Relaxed structures from a DFT study of Al(N(CH3)2)3 adsorbed on Al-terminated θ-CuAl2(001) precovered with 1.1 iPr-amd per nm²

They can include metastable forms and reference structures, such as a clean host or a free molecule. Learned potentials proposed many of the starting structures, and made any amorphous part.

A slab (Al81C22Cu30H52N7), relaxed in rev-vdW-DF2 with the first 60 atoms held:
192
Lattice="13.5152 0 0 0 13.5152 0 0 0 25" pbc="T T F"
Al 2.275 0.068 6
Al 5.474 0.428 6
Al 13.447 2.275 6
Al 3.131 2.635 6
Al 7.681 2.771 6
Al 10.88 3.131 6
Al 5.338 4.978 6
Al 8.537 5.338 6
Al 13.087 5.474 6
Al 2.771 5.834 6
Al 10.744 7.681 6
Al 0.428 8.041 6
Al 4.978 8.177 6
Al 8.177 8.537 6
Al 2.635 10.384 6
Al 5.834 10.744 6
Al 10.384 10.88 6
Al 0.068 11.24 6
Al 8.041 13.087 6
Al 11.24 13.447 6
Cu 0 0 7.218
Cu 9.461 1.352 7.218
Cu 5.406 2.703 7.218
Cu 1.352 4.055 7.218
Cu 10.812 5.406 7.218
Cu 6.758 6.758 7.218
Cu 2.703 8.109 7.218
Cu 12.164 9.461 7.218
Cu 8.109 10.812 7.218
Cu 4.055 12.164 7.218
Al 3.987 0.924 8.435
Al 7.186 1.284 8.435
Al 11.736 1.419 8.435
Al 1.419 1.779 8.435
Al 9.393 3.627 8.435
Al 12.591 3.987 8.435
Al 3.627 4.122 8.435
Al 6.826 4.482 8.435
Al 1.284 6.33 8.435
Al 4.482 6.69 8.435
Al 9.033 6.826 8.435
Al 12.232 7.186 8.435
Al 6.69 9.033 8.435
Al 9.889 9.393 8.435
Al 0.924 9.529 8.435
Al 4.122 9.889 8.435
Al 12.096 11.736 8.435
Al 1.779 12.096 8.435
Al 6.33 12.232 8.435
Al 9.529 12.591 8.435
Cu 0 0 9.653
Cu 9.461 1.352 9.653
Cu 5.406 2.703 9.653
Cu 1.352 4.055 9.653
Cu 10.812 5.406 9.653
Cu 6.758 6.758 9.653
Cu 2.703 8.109 9.653
Cu 12.164 9.461 9.653
Cu 8.109 10.812 9.653
Cu 4.055 12.164 9.653
Al 2.24 0.075 10.835
Al 5.47 0.431 10.785
Al 13.424 2.281 10.809
Al 3.102 2.606 10.772
Al 7.68 2.832 10.765
Al 10.861 3.145 10.831
Al 5.341 5.003 10.837
Al 8.513 5.363 10.794
Al 13.107 5.537 10.765
Al 2.808 5.842 10.78
Al 10.723 7.718 10.806
Al 8.203 8.538 10.8
Al 2.59 10.41 10.772
Al 5.825 10.682 10.762
Al 0.051 11.267 10.821
Al 8.025 13.092 10.776
Al 11.208 13.4 10.844
Al 0.455 8.095 10.893
Al 4.963 8.14 10.862
Al 10.393 10.863 10.91
Cu 13.496 0.046 12.13
Cu 9.423 1.39 12.131
Cu 5.408 2.776 12.122
Cu 1.33 4.024 12.105
Cu 10.769 5.43 12.103
Cu 6.734 6.755 12.121
Cu 3.957 12.195 12.138
Cu 2.729 8.127 12.195
Cu 12.19 9.486 12.157
Cu 8.17 10.817 12.175
Al 3.846 1.044 12.944
Al 7.093 1.259 12.985
Al 11.718 1.534 13.022
Al 9.076 3.774 12.999
Al 12.542 4.017 13.015
Al 3.61 4.276 12.963
Al 9.042 6.956 13.038
Al 12.298 7.152 13.028
Al 1.059 9.934 13.046
Al 4.241 9.916 12.997
Al 6.265 12.263 12.969
Al 1.274 6.32 13.077
Al 6.712 9.038 13.064
Al 12.025 11.826 13.125
Al 1.265 1.847 13.328
Al 9.119 12.777 13.333
Al 6.538 4.657 13.43
Al 4.55 6.764 13.386
Al 9.978 9.418 13.358
Al 1.778 12.543 13.506
H 0.636 3.719 15.023
H 7.249 3.095 15.207
H 3.959 8.578 15.212
H 3.068 11.347 15.238
N 1.264 1.8 15.283
N 6.125 4.79 15.345
N 4.835 6.741 15.339
N 9.146 12.745 15.333
H 12.324 9.295 15.399
N 10.227 9.71 15.386
N 2.064 13.124 15.375
H 10.485 0.89 15.492
H 7.468 11.445 15.515
Al 10.755 11.595 15.452
H 8.763 1.301 15.644
H 11.272 7.86 15.61
H 8.114 9.597 15.642
H 5.023 2.334 15.782
H 2.186 7.019 15.812
C 9.524 0.543 15.904
C 0.896 3.102 15.905
C 11.398 8.93 15.869
H 4.664 13.222 15.856
C 1.788 0.778 15.979
C 6.743 3.626 16.041
H 2.944 3.853 15.956
C 5.458 5.755 16.003
C 4.166 7.869 16.038
H 8.987 8.1 16.013
C 7.911 12.314 16.019
H 7.163 13.125 15.995
C 9.032 9.202 16.097
C 2.845 12.057 16.061
H 12.32 2.585 16.17
H 12.773 13.478 16.246
H 8.553 4.718 16.534
C 5.738 2.601 16.577
C 2.03 3.889 16.571
H 1.718 4.941 16.635
C 2.781 7.517 16.593
H 6.068 8.767 16.581
H 1.108 10.861 16.579
H 4.899 11.633 16.604
C 4.226 12.502 16.564
C 13.128 3.065 16.741
H 6.276 1.685 16.871
H 2.245 8.434 16.875
H 9.618 0.476 17.003
C 7.891 3.971 16.999
H 12.816 4.099 16.961
C 5.058 8.659 17.004
H 11.502 9.012 16.964
H 4.642 9.668 17.131
C 2.025 11.236 17.061
N 11.562 11.954 17.053
H 8.117 12.058 17.077
H 8.489 3.065 17.186
H 9.046 9.47 17.169
C 12.416 13.106 17.22
C 2.135 0.985 17.435
H 2.619 10.376 17.4
H 3.108 1.494 17.513
H 5.165 2.94 17.453
C 5.426 5.732 17.517
H 2.808 6.862 17.476
H 2.274 3.556 17.589
H 4.212 12.955 17.565
H 11.899 0.431 17.738
H 13.235 2.537 17.7
H 13.307 12.863 17.834
H 1.389 1.612 17.929
H 5.473 4.714 17.903
H 4.52 6.196 17.908
H 6.291 6.28 17.919
H 2.2 0.047 17.983
H 7.561 4.352 17.973
H 5.14 8.217 18.004
H 1.727 11.792 17.96
H 10.471 10.575 18.231
C 11.146 11.436 18.337
H 12.014 11.101 18.948
H 10.611 12.2 18.948

A slab (Al81C22Cu30H52N7), relaxed in rev-vdW-DF2 with the first 60 atoms held:
192
Lattice="13.5152 0 0 0 13.5152 0 0 0 25" pbc="T T F"
Al 2.275 0.068 6
Al 5.474 0.428 6
Al 13.447 2.275 6
Al 3.131 2.635 6
Al 7.681 2.771 6
Al 10.88 3.131 6
Al 5.338 4.978 6
Al 8.537 5.338 6
Al 13.087 5.474 6
Al 2.771 5.834 6
Al 10.744 7.681 6
Al 0.428 8.041 6
Al 4.978 8.177 6
Al 8.177 8.537 6
Al 2.635 10.384 6
Al 5.834 10.744 6
Al 10.384 10.88 6
Al 0.068 11.24 6
Al 8.041 13.087 6
Al 11.24 13.447 6
Cu 0 0 7.218
Cu 9.461 1.352 7.218
Cu 5.406 2.703 7.218
Cu 1.352 4.055 7.218
Cu 10.812 5.406 7.218
Cu 6.758 6.758 7.218
Cu 2.703 8.109 7.218
Cu 12.164 9.461 7.218
Cu 8.109 10.812 7.218
Cu 4.055 12.164 7.218
Al 3.987 0.924 8.435
Al 7.186 1.284 8.435
Al 11.736 1.419 8.435
Al 1.419 1.779 8.435
Al 9.393 3.627 8.435
Al 12.591 3.987 8.435
Al 3.627 4.122 8.435
Al 6.826 4.482 8.435
Al 1.284 6.33 8.435
Al 4.482 6.69 8.435
Al 9.033 6.826 8.435
Al 12.232 7.186 8.435
Al 6.69 9.033 8.435
Al 9.889 9.393 8.435
Al 0.924 9.529 8.435
Al 4.122 9.889 8.435
Al 12.096 11.736 8.435
Al 1.779 12.096 8.435
Al 6.33 12.232 8.435
Al 9.529 12.591 8.435
Cu 0 0 9.653
Cu 9.461 1.352 9.653
Cu 5.406 2.703 9.653
Cu 1.352 4.055 9.653
Cu 10.812 5.406 9.653
Cu 6.758 6.758 9.653
Cu 2.703 8.109 9.653
Cu 12.164 9.461 9.653
Cu 8.109 10.812 9.653
Cu 4.055 12.164 9.653
Al 13.431 2.271 10.806
Al 3.12 2.566 10.765
Al 7.692 2.73 10.816
Al 10.885 3.104 10.848
Al 5.356 4.956 10.83
Al 8.546 5.266 10.784
Al 13.108 5.499 10.762
Al 2.79 5.833 10.815
Al 10.768 7.674 10.817
Al 0.446 8.03 10.829
Al 4.989 8.184 10.785
Al 8.23 8.52 10.782
Al 2.6 10.382 10.769
Al 5.82 10.739 10.782
Al 10.404 10.91 10.782
Al 0.083 11.221 10.764
Al 7.976 13.103 10.834
Al 2.266 0.042 10.905
Al 5.454 0.41 10.911
Al 11.255 13.478 10.858
Cu 9.476 1.329 12.139
Cu 5.44 2.661 12.123
Cu 1.374 4.115 12.115
Cu 10.789 5.353 12.123
Cu 6.808 6.683 12.122
Cu 2.693 8.06 12.114
Cu 12.24 9.412 12.137
Cu 8.087 10.795 12.115
Cu 13.49 0.014 12.188
Cu 4.031 12.174 12.196
Al 1.514 1.795 13.037
Al 12.612 3.877 12.977
Al 3.683 4.145 12.965
Al 7.129 4.331 13.015
Al 9.097 6.925 13.018
Al 12.401 7.041 12.963
Al 6.631 8.952 13.009
Al 4.109 9.817 13.008
Al 1.626 11.721 13.002
Al 12.06 11.69 13.031
Al 9.593 12.532 13.017
Al 7.21 1.166 13.149
Al 4.522 6.631 13.053
Al 9.938 9.408 13.081
Al 4.03 0.951 13.29
Al 11.676 1.372 13.388
Al 9.656 3.451 13.419
Al 1.458 6.29 13.385
Al 6.186 11.745 13.362
Al 0.907 9.129 13.464
H 9.35 5.28 15.027
H 2.559 4.691 15.178
H 13.18 10.389 15.222
N 4.37 0.882 15.305
N 11.46 1.487 15.349
N 10.187 3.443 15.307
N 1.618 6.487 15.332
H 12.639 13.336 15.25
N 0.712 8.636 15.363
N 6.258 11.799 15.361
H 3.125 12.676 15.4
Al 6.213 0.263 15.458
H 3.391 2.747 15.545
H 5.178 2.851 15.469
H 8.38 12.031 15.451
H 4.258 11.11 15.636
H 2.31 0.694 15.731
H 7.808 10.358 15.673
H 11.652 5.667 15.848
C 3.244 0.133 15.897
C 4.334 2.258 15.853
C 9.7 4.713 15.917
C 7.584 11.416 15.904
C 10.898 2.53 15.986
C 2.223 5.322 16.025
C 1.084 7.519 16.007
H 11.666 8.535 16.038
C 12.204 0.422 16.074
H 4.221 6.155 16.085
C 13.48 9.719 16.056
H 5.513 9.947 16.099
C 5.246 11.018 16.105
H 0.362 4.218 16.169
H 10.534 12.555 16.176
H 7.725 3.891 16.309
H 1.65 11.046 16.291
H 0.433 1.684 16.353
H 8.775 1.121 16.486
C 10.779 5.617 16.521
H 10.369 6.635 16.613
C 12.146 9.287 16.683
H 11.467 10.149 16.731
C 1.25 4.417 16.792
C 8.441 4.58 16.782
C 3.515 5.667 16.776
C 11.298 12.977 16.845
C 13.415 0.888 16.891
H 7.961 5.569 16.863
C 0.88 10.586 16.93
H 0.59 0.041 17.014
H 4.383 2.247 16.956
H 1.744 3.454 16.992
H 7.61 11.568 16.997
H 3.371 13.492 16.983
N 6.808 0.741 17.119
H 3.989 4.745 17.147
H 5.184 11.358 17.156
H 11.9 12.148 17.242
C 8.194 0.997 17.414
H 0.305 11.391 17.409
C 11.112 2.721 17.471
H 11.116 5.303 17.518
C 0.804 7.367 17.487
H 12.075 3.222 17.649
H 3.37 6.334 17.636
H 13.366 6.831 17.616
H 12.232 8.876 17.697
H 1.397 10.029 17.722
H 10.79 13.445 17.697
H 8.637 4.224 17.804
H 0.918 4.819 17.758
H 13.164 1.25 17.896
H 10.323 3.332 17.909
H 8.654 0.168 17.999
H 11.128 1.767 18.001
H 8.32 1.917 18.021
H 1.579 6.785 17.986
H 0.721 8.323 18
H 4.995 0.358 18.144
C 6.049 0.597 18.341
H 6.069 1.526 18.954
H 6.452 13.302 18.991

A slab (Al81C22Cu30H52N7), relaxed in rev-vdW-DF2 with the first 60 atoms held:
192
Lattice="13.5152 0 0 0 13.5152 0 0 0 25" pbc="T T F"
Al 2.275 0.068 6
Al 5.474 0.428 6
Al 13.447 2.275 6
Al 3.131 2.635 6
Al 7.681 2.771 6
Al 10.88 3.131 6
Al 5.338 4.978 6
Al 8.537 5.338 6
Al 13.087 5.474 6
Al 2.771 5.834 6
Al 10.744 7.681 6
Al 0.428 8.041 6
Al 4.978 8.177 6
Al 8.177 8.537 6
Al 2.635 10.384 6
Al 5.834 10.744 6
Al 10.384 10.88 6
Al 0.068 11.24 6
Al 8.041 13.087 6
Al 11.24 13.447 6
Cu 0 0 7.218
Cu 9.461 1.352 7.218
Cu 5.406 2.703 7.218
Cu 1.352 4.055 7.218
Cu 10.812 5.406 7.218
Cu 6.758 6.758 7.218
Cu 2.703 8.109 7.218
Cu 12.164 9.461 7.218
Cu 8.109 10.812 7.218
Cu 4.055 12.164 7.218
Al 3.987 0.924 8.435
Al 7.186 1.284 8.435
Al 11.736 1.419 8.435
Al 1.419 1.779 8.435
Al 9.393 3.627 8.435
Al 12.591 3.987 8.435
Al 3.627 4.122 8.435
Al 6.826 4.482 8.435
Al 1.284 6.33 8.435
Al 4.482 6.69 8.435
Al 9.033 6.826 8.435
Al 12.232 7.186 8.435
Al 6.69 9.033 8.435
Al 9.889 9.393 8.435
Al 0.924 9.529 8.435
Al 4.122 9.889 8.435
Al 12.096 11.736 8.435
Al 1.779 12.096 8.435
Al 6.33 12.232 8.435
Al 9.529 12.591 8.435
Cu 0 0 9.653
Cu 9.461 1.352 9.653
Cu 5.406 2.703 9.653
Cu 1.352 4.055 9.653
Cu 10.812 5.406 9.653
Cu 6.758 6.758 9.653
Cu 2.703 8.109 9.653
Cu 12.164 9.461 9.653
Cu 8.109 10.812 9.653
Cu 4.055 12.164 9.653
Al 2.244 0.072 10.835
Al 5.47 0.43 10.779
Al 13.43 2.28 10.811
Al 3.104 2.605 10.787
Al 7.678 2.833 10.759
Al 10.868 3.142 10.827
Al 5.344 5.005 10.82
Al 8.509 5.365 10.791
Al 13.105 5.537 10.759
Al 2.813 5.843 10.765
Al 10.722 7.718 10.8
Al 8.203 8.536 10.8
Al 2.591 10.408 10.764
Al 5.821 10.677 10.762
Al 0.052 11.27 10.81
Al 8.023 13.092 10.773
Al 11.211 13.403 10.843
Al 0.452 8.095 10.892
Al 4.96 8.128 10.86
Al 10.392 10.864 10.906
Cu 13.505 0.048 12.136
Cu 9.426 1.389 12.131
Cu 5.401 2.787 12.128
Cu 1.345 4.023 12.107
Cu 10.77 5.426 12.099
Cu 6.721 6.758 12.14
Cu 3.958 12.182 12.141
Cu 2.731 8.112 12.19
Cu 12.189 9.49 12.153
Cu 8.169 10.813 12.175
Al 3.864 1.032 12.949
Al 7.089 1.257 12.975
Al 11.724 1.538 13.025
Al 9.07 3.774 12.97
Al 12.552 4.022 13.017
Al 3.633 4.35 12.953
Al 1.246 6.32 13.042
Al 9.049 6.959 13.032
Al 12.28 7.159 13.03
Al 4.238 9.894 12.993
Al 1.056 9.961 13.021
Al 6.265 12.263 12.963
Al 6.714 9.037 13.06
Al 12.014 11.832 13.108
Al 1.281 1.851 13.326
Al 9.117 12.773 13.326
Al 6.529 4.665 13.429
Al 9.985 9.421 13.364
Al 4.576 6.831 13.527
Al 1.794 12.562 13.525
H 0.746 3.77 15.001
H 7.292 3.033 15.126
H 2.72 8.656 15.153
N 1.319 1.836 15.282
H 3.022 11.331 15.289
N 9.131 12.732 15.326
N 6.231 4.76 15.365
H 12.348 9.331 15.388
N 10.246 9.718 15.393
Al 10.756 11.609 15.44
N 2.078 13.144 15.397
H 10.44 0.902 15.489
N 4.817 6.642 15.515
H 7.474 11.405 15.496
H 8.709 1.276 15.634
H 11.319 7.884 15.618
H 2.152 7.057 15.665
H 8.134 9.567 15.669
C 9.484 0.535 15.898
C 0.995 3.158 15.889
H 3.078 3.813 15.931
C 11.432 8.957 15.869
H 5.095 9.406 15.861
H 4.699 13.129 15.853
C 1.829 0.812 15.986
H 5.182 2.338 16.05
C 6.929 3.609 16.004
H 8.883 4.534 16.029
C 2.717 7.944 15.992
H 9.04 8.091 16.04
C 7.9 12.28 16.005
H 7.139 13.079 15.976
C 5.546 5.66 16.088
C 9.065 9.193 16.117
C 2.825 12.063 16.101
H 12.752 0.029 16.169
H 12.408 2.705 16.175
C 2.162 3.92 16.535
C 4.118 7.558 16.458
H 1.904 4.991 16.555
H 1.046 10.942 16.649
C 4.221 12.47 16.595
C 6.007 2.618 16.725
C 13.234 3.166 16.736
C 8.226 3.993 16.731
H 4.848 11.572 16.693
H 2.167 8.401 16.827
C 4.985 8.782 16.764
H 9.574 0.471 16.997
H 6.573 1.702 16.957
H 12.954 4.21 16.951
H 11.544 9.046 16.963
N 11.586 12.007 17.02
H 8.755 3.084 17.055
H 5.996 8.485 17.084
C 1.981 11.287 17.118
H 8.102 12.027 17.063
H 9.084 9.469 17.186
C 12.412 13.185 17.154
C 2.193 1.036 17.437
H 3.95 7.022 17.399
H 3.177 1.524 17.498
H 2.545 10.409 17.459
H 2.38 3.615 17.568
H 8.088 4.629 17.615
C 5.563 5.559 17.605
H 4.535 9.39 17.564
H 4.22 12.978 17.568
H 11.877 0.51 17.656
H 13.333 2.643 17.698
H 5.575 2.986 17.665
H 13.313 12.981 17.766
H 1.465 1.687 17.925
H 2.242 0.106 18
H 6.284 4.828 17.955
H 4.575 5.258 17.987
H 1.715 11.868 18.011
H 5.821 6.523 18.064
H 10.538 10.625 18.232
C 11.192 11.506 18.318
H 12.071 11.206 18.929
H 10.64 12.268 18.916

A slab (Al81C22Cu30H52N7), relaxed in rev-vdW-DF2 with the first 60 atoms held:
192
Lattice="13.5152 0 0 0 13.5152 0 0 0 32.5" pbc="T T F"
Al 2.275 0.068 6
Al 5.474 0.428 6
Al 13.447 2.275 6
Al 3.131 2.635 6
Al 7.681 2.771 6
Al 10.88 3.131 6
Al 5.338 4.978 6
Al 8.537 5.338 6
Al 13.087 5.474 6
Al 2.771 5.834 6
Al 10.744 7.681 6
Al 0.428 8.041 6
Al 4.978 8.177 6
Al 8.177 8.537 6
Al 2.635 10.384 6
Al 5.834 10.744 6
Al 10.384 10.88 6
Al 0.068 11.24 6
Al 8.041 13.087 6
Al 11.24 13.447 6
Cu 0 0 7.218
Cu 9.461 1.352 7.218
Cu 5.406 2.703 7.218
Cu 1.352 4.055 7.218
Cu 10.812 5.406 7.218
Cu 6.758 6.758 7.218
Cu 2.703 8.109 7.218
Cu 12.164 9.461 7.218
Cu 8.109 10.812 7.218
Cu 4.055 12.164 7.218
Al 3.987 0.924 8.435
Al 7.186 1.284 8.435
Al 11.736 1.419 8.435
Al 1.419 1.779 8.435
Al 9.393 3.627 8.435
Al 12.591 3.987 8.435
Al 3.627 4.122 8.435
Al 6.826 4.482 8.435
Al 1.284 6.33 8.435
Al 4.482 6.69 8.435
Al 9.033 6.826 8.435
Al 12.232 7.186 8.435
Al 6.69 9.033 8.435
Al 9.889 9.393 8.435
Al 0.924 9.529 8.435
Al 4.122 9.889 8.435
Al 12.096 11.736 8.435
Al 1.779 12.096 8.435
Al 6.33 12.232 8.435
Al 9.529 12.591 8.435
Cu 0 0 9.653
Cu 9.461 1.352 9.653
Cu 5.406 2.703 9.653
Cu 1.352 4.055 9.653
Cu 10.812 5.406 9.653
Cu 6.758 6.758 9.653
Cu 2.703 8.109 9.653
Cu 12.164 9.461 9.653
Cu 8.109 10.812 9.653
Cu 4.055 12.164 9.653
Al 2.25 0.068 10.846
Al 5.507 0.425 10.783
Al 3.11 2.588 10.777
Al 7.679 2.752 10.841
Al 10.918 3.105 10.774
Al 5.304 4.984 10.804
Al 8.531 5.307 10.785
Al 13.11 5.516 10.804
Al 2.769 5.824 10.821
Al 10.73 7.705 10.807
Al 4.979 8.211 10.81
Al 8.189 8.547 10.811
Al 2.592 10.413 10.764
Al 5.834 10.752 10.811
Al 10.38 10.921 10.781
Al 0.057 11.271 10.826
Al 8.039 13.1 10.843
Al 11.22 13.441 10.774
Al 13.465 2.253 10.854
Al 0.432 8.081 10.866
Cu 13.501 0.004 12.135
Cu 9.419 1.356 12.108
Cu 5.46 2.689 12.143
Cu 10.826 5.44 12.105
Cu 6.743 6.786 12.12
Cu 2.683 8.137 12.138
Cu 8.133 10.872 12.148
Cu 3.992 12.176 12.125
Cu 1.336 3.993 12.163
Cu 12.178 9.528 12.155
Al 3.885 1.003 12.98
Al 12.507 3.875 12.99
Al 6.934 4.502 13.001
Al 9.878 9.355 13.05
Al 1.028 9.868 13.016
Al 4.172 9.892 13.04
Al 11.778 11.872 13.015
Al 6.304 12.376 12.985
Al 11.663 1.374 13.102
Al 9.421 3.651 13.058
Al 3.63 4.111 13.073
Al 1.241 6.327 13.091
Al 4.439 6.622 13.064
Al 9.037 6.867 13.07
Al 12.286 7.213 13.079
Al 6.664 9.081 13.081
Al 7.238 1.368 13.355
Al 1.32 1.763 13.375
Al 1.812 12.438 13.434
Al 9.239 12.8 13.448
H 6.432 3.13 15.109
H 0.259 3.39 15.139
H 2.799 11.032 15.186
H 9.65 11.12 15.185
N 7.458 1.38 15.302
N 1.117 1.55 15.318
N 1.941 12.878 15.336
N 8.746 12.945 15.345
H 4.596 12.528 15.822
C 8.028 0.37 15.982
C 1.504 0.455 15.991
C 6.766 2.516 15.969
C 0.589 2.768 15.994
H 2.501 3.794 15.977
C 2.591 11.727 16.026
C 9.281 11.734 16.033
H 4.823 1.538 16.064
H 8.59 3.677 16.149
H 7.337 10.759 16.091
H 12.129 1.909 16.289
H 11.272 12.561 16.257
H 0.699 10.762 16.481
C 3.977 12.046 16.597
C 5.459 2.176 16.699
C 1.667 3.621 16.674
C 8.243 10.832 16.714
C 12.831 2.568 16.825
C 7.702 3.441 16.756
H 8.664 9.819 16.807
H 4.907 3.111 16.886
H 1.241 4.602 16.937
H 4.475 11.107 16.891
C 10.54 12.005 16.865
H 12.336 3.544 16.953
H 7.18 4.387 16.969
C 1.684 10.907 16.952
H 2.133 9.912 17.099
H 10.998 11.046 17.156
C 7.773 0.233 17.464
C 1.414 0.422 17.499
H 3.958 12.705 17.478
H 2.078 3.177 17.593
H 6.841 13.18 17.614
H 5.603 1.676 17.666
H 8.042 3.027 17.716
H 7.954 11.163 17.72
H 13.009 2.152 17.824
H 10.352 12.58 17.783
H 0.458 13.477 17.797
H 7.649 1.202 17.949
H 1.46 1.418 17.938
H 1.535 11.354 17.944
H 2.215 13.34 17.936
H 8.577 13.216 17.972
H 4.35 0.414 19.401
H 2.521 12.285 20.025
H 6.737 12.328 19.955
H 8.19 11.419 20.444
C 4.451 0.607 20.489
H 8.156 13.194 20.609
H 5.492 0.911 20.679
H 3.799 1.476 20.721
C 7.538 12.277 20.707
C 2.714 12.563 21.08
N 4.094 12.963 21.284
H 2.007 13.38 21.335
H 2.461 11.692 21.701
N 6.981 12.139 22.039
Al 5.226 12.106 22.373
H 8.667 11.162 22.896
C 8.01 12.04 23.058
H 8.663 12.936 23.065
H 6.174 9.819 23.836
N 4.6 11.227 23.797
H 2.904 12.458 24.047
H 7.563 11.948 24.058
H 4.605 9.189 24.397
C 5.263 10.081 24.394
H 2.635 10.742 24.459
C 3.373 11.569 24.492
H 5.552 10.273 25.447
H 3.561 11.79 25.562

A slab (Al80C16Cu30H34N4), relaxed in rev-vdW-DF2 with the first 60 atoms held:
164
Lattice="13.5152 0 0 0 13.5152 0 0 0 25" pbc="T T F"
Al 2.275 0.068 6
Al 5.474 0.428 6
Al 13.447 2.275 6
Al 3.131 2.635 6
Al 7.681 2.771 6
Al 10.88 3.131 6
Al 5.338 4.978 6
Al 8.537 5.338 6
Al 13.087 5.474 6
Al 2.771 5.834 6
Al 10.744 7.681 6
Al 0.428 8.041 6
Al 4.978 8.177 6
Al 8.177 8.537 6
Al 2.635 10.384 6
Al 5.834 10.744 6
Al 10.384 10.88 6
Al 0.068 11.24 6
Al 8.041 13.087 6
Al 11.24 13.447 6
Cu 0 0 7.218
Cu 9.461 1.352 7.218
Cu 5.406 2.703 7.218
Cu 1.352 4.055 7.218
Cu 10.812 5.406 7.218
Cu 6.758 6.758 7.218
Cu 2.703 8.109 7.218
Cu 12.164 9.461 7.218
Cu 8.109 10.812 7.218
Cu 4.055 12.164 7.218
Al 3.987 0.924 8.435
Al 7.186 1.284 8.435
Al 11.736 1.419 8.435
Al 1.419 1.779 8.435
Al 9.393 3.627 8.435
Al 12.591 3.987 8.435
Al 3.627 4.122 8.435
Al 6.826 4.482 8.435
Al 1.284 6.33 8.435
Al 4.482 6.69 8.435
Al 9.033 6.826 8.435
Al 12.232 7.186 8.435
Al 6.69 9.033 8.435
Al 9.889 9.393 8.435
Al 0.924 9.529 8.435
Al 4.122 9.889 8.435
Al 12.096 11.736 8.435
Al 1.779 12.096 8.435
Al 6.33 12.232 8.435
Al 9.529 12.591 8.435
Cu 0 0 9.653
Cu 9.461 1.352 9.653
Cu 5.406 2.703 9.653
Cu 1.352 4.055 9.653
Cu 10.812 5.406 9.653
Cu 6.758 6.758 9.653
Cu 2.703 8.109 9.653
Cu 12.164 9.461 9.653
Cu 8.109 10.812 9.653
Cu 4.055 12.164 9.653
Al 2.253 0.076 10.831
Al 5.463 0.425 10.812
Al 13.429 2.273 10.816
Al 3.105 2.604 10.761
Al 7.669 2.808 10.789
Al 10.866 3.133 10.826
Al 8.509 5.333 10.779
Al 13.106 5.529 10.782
Al 2.813 5.831 10.779
Al 10.743 7.692 10.824
Al 8.202 8.524 10.803
Al 2.616 10.405 10.776
Al 5.824 10.709 10.781
Al 10.408 10.897 10.818
Al 0.091 11.253 10.785
Al 8.009 13.095 10.806
Al 11.234 13.437 10.801
Al 5.337 4.993 10.85
Al 0.463 8.075 10.892
Al 4.969 8.151 10.866
Cu 0.001 0.036 12.12
Cu 9.412 1.388 12.132
Cu 5.424 2.748 12.126
Cu 1.319 4.011 12.114
Cu 10.783 5.421 12.117
Cu 6.728 6.761 12.126
Cu 8.14 10.827 12.117
Cu 3.982 12.206 12.145
Cu 2.741 8.119 12.194
Cu 12.212 9.467 12.155
Al 3.825 1.056 12.954
Al 7.118 1.181 13.029
Al 9.099 3.748 12.999
Al 12.52 3.937 12.987
Al 3.598 4.223 12.979
Al 1.068 9.917 13.03
Al 4.233 9.924 13.007
Al 11.692 1.448 13.063
Al 1.309 6.303 13.088
Al 9.002 6.834 13.101
Al 12.323 7.141 13.076
Al 6.711 9.063 13.076
Al 9.895 9.316 13.069
Al 12.107 11.76 13.099
Al 6.297 12.205 13.086
Al 9.609 12.603 13.063
Al 1.251 1.835 13.355
Al 6.567 4.639 13.403
Al 4.534 6.72 13.377
Al 1.793 12.526 13.487
H 7.077 2.939 15.108
H 0.315 3.576 15.089
H 3.882 8.486 15.211
H 3.064 11.328 15.242
N 1.131 1.722 15.302
N 6.118 4.73 15.301
N 4.851 6.691 15.324
N 1.995 13.069 15.371
H 4.794 2.403 15.742
H 2.21 6.875 15.893
C 1.645 0.692 15.995
C 0.606 2.951 15.957
C 6.648 3.504 15.963
C 5.486 5.705 15.977
C 4.163 7.8 16.036
H 4.566 13.212 16.018
H 12.103 2.17 16.105
H 2.552 3.921 16.097
C 2.764 12.004 16.071
H 8.558 4.423 16.439
H 6.009 8.874 16.434
H 1.109 10.639 16.373
C 5.565 2.57 16.513
C 12.814 2.736 16.727
C 1.631 3.823 16.694
C 2.824 7.382 16.654
H 4.789 11.611 16.735
C 4.098 12.464 16.677
H 6.019 1.596 16.754
H 1.205 4.83 16.814
C 7.849 3.715 16.894
C 5.06 8.647 16.945
H 8.371 2.753 17.022
H 12.361 3.714 16.951
H 2.269 8.27 16.987
C 1.885 11.135 16.978
H 4.556 9.601 17.151
H 5.067 2.939 17.422
C 1.915 0.867 17.473
C 5.538 5.699 17.489
H 2.921 6.704 17.514
H 2.495 10.36 17.462
H 2.867 1.403 17.605
H 12.937 2.202 17.68
H 1.897 3.456 17.695
H 4.013 12.889 17.685
H 6.455 6.209 17.821
H 1.375 11.697 17.771
H 1.133 1.459 17.95
H 7.579 4.082 17.892
H 5.567 4.683 17.885
H 4.686 6.209 17.936
H 5.285 8.187 17.914
H 1.988 13.433 18.001
